Simulation summary

Mg3Al3Si2TaO14 (space group P321) by r2SCAN-L -> V/N 11 Å³ per atom
Al3Ga4Sb4As3 (space group Imm2) by r2SCAN -> V/N 26 Å³ per atom
AuSrSe2 (space group C2/m) by MACE-MPA-0 (machine-learned potential) (remark: doubtful: the cells may differ in a second way, such as a distortion that only some of them made, so their differences needn't come from the stated change) -> formation enthalpy -0.8 eV/atom
Ir3Al3Ti2 (space group R-3m) by LDA -> electronic DOS in a window of about ±0.4 eV centered on the Fermi energy 0.468 states/eV per atom
ScY5Sb6 (space group C2/m), biaxial ε∥ = +0.75%, (001) plane by r2SCAN -> calculated band gap 0.0 eV
In3CuAs2Se2 (space group P-4m2) by PET-MAD-S 1.6 (machine-learned potential) -> compression modulus 57 GPa
MgVCo4Ga2 (space group P4/mmm), on the lattice of MgVRh4Ga2 by LDA -> net magnetization 0.1 μB per atom
C9H6FNO3Se (space group P-1) by r2SCAN+D3(BJ)-ATM -> V/N 11 Å³ per atom